Formula & Space group & System & Method & Remark & Result \\
\hline
hexagonal Hf4AuGeC2 & No. 187 & - & PET-OMat-S (machine-learned potential) & - & bulk elastic modulus 151 GPa \\
tetragonal HfFeBC & No. 129 & (001) plane strained biaxially by +1.5% & GGA-PBEsol & not the ground state & strain perpendicular to the (001) plane -0.807 % \\